Computed values

At the ωB97M-V/C-PCM//B3LYP-D4 level, aqueous Si-Ge scission with the HF/H3O⁺ pair as the etchant (Si(GeH3)(OH)2-GeH3 cluster for SiGe) (microsolvated by 3 additional H2O, c(preassociated etchant) = 1 mol/L, associative path) (remark: this method missed its lab check; ωB97M-V's barriers for Ge and SiGe are far above those from measured etch rates) shows an overall free-energy barrier ΔG‡ (25 °C, largest climb from the reactants or any earlier minimum) of 94.5 kJ/mol and a log10 of the Eyring rate constant per bond (s⁻¹) at 25 °C and 1 M preassociated etchant of -3.8.